Calculated properties

cubic NbRhCu₄ in F4̄3m (at 6 GPa) was studied in PET-MAD-S 1.6 (machine-learned potential), where its volume per atom equals 12.2 A^3/atom.
Pb2FeWO6 in Fm-3m (on the lattice of Ba2FeWO6) was studied in AM05, where its total magnetic moment per atom equals 0.40 μB per atom.
cubic RuPdGaAl in F4̄3m was studied in PBEsol (remark: without LO-TO splitting), where its highest Γ-point phonon frequency equals 291 1/cm.
tetragonal RuCu₈ in I4/mmm (at 12 GPa) was studied in GFN1-xTB (tight binding), where its minimum optical phonon frequency ω_min at the Γ point (imaginary modes negative) equals 114.6 1/cm.
Within r2SCAN+rVV10, monoclinic Ba₂Ag₅LaSe₅S in Cm is found to have a ΔHf of -1.23 eV per atom.
tetragonal Ti₃Se₂ in I4/mmm was studied in r2SCAN+rVV10, where its ΔHf equals -1.07 eV per atom.
Within r2SCAN+D4, trigonal Rb₂LaAgI₆ in P3̄m1 is found to have a minimum optical phonon frequency ω_min at the Γ point (imaginary modes negative) of -26.60 1/cm, a mean electronic dielectric constant ε∞ of 3.660, a static refractive index n(0) averaged over directions of 1.913 and a signed birefringence (nε − nω) of 0.035.
Within LDA, cubic Ti₃InN in Pm3̄m (+2% biaxial strain in the (001) plane) is found to have a minimum optical phonon frequency ω_min at the Γ point (imaginary modes negative) of 163.2 1/cm.
orthorhombic CrAg₅ in Cmmm was studied in AM05 (remark: doubtful: it includes the strain energy of another functional's geometry), where its ΔHf equals 0.22 eV per atom.
orthorhombic TiGaSi in Cmcm (at 12 GPa) was studied in PET-OMat-S (machine-learned potential), where its volume per atom equals 13.9 A^3/atom.
Within r2SCAN, monoclinic ordered Si₀.₅Ge₀.₅ in P2₁ is found to have an ω_max(Γ) of the simulation cell of 472.2 1/cm and a ΔH_mix from the P43212 end members Ge and Si of 23.47 meV/atom.
Within PBEsol, rhombohedral ordered Hg₀.₅Zn₀.₅Te in R3m (remark: doubtful) is found to have a c-axis component of the lattice thermal conductivity tensor at 300 K of 1.939 W/(m K).